t-lanthanum orthoniobate, (0 0 1) facet, 5.9-Å-thick slab
functional: rev-vdW-DF2
valence band maximum below the vacuum level: 6.91 eV

hexagonal hafnium(III) nitride in P63mc, (11-20) facet, 6.9-Å-thick slab
functional: rev-vdW-DF2
N(E) within ~0.2 eV of EF: 0.442 states/eV per atom

2H-aluminium nitride, Cd substitutional on Al, on 1 of 18 sublattice sites
functional: GGA-PBEsol
net μ_spin per cell: 0.996 Bohr magnetons
largest local spin magnetic moment μ_spin: 0.127 Bohr magnetons

Mo2Ga5 in P4/mbm, (100) surface, 13.7 Å film
functional: GGA-PBE
E_vac − EF: 4.47 eV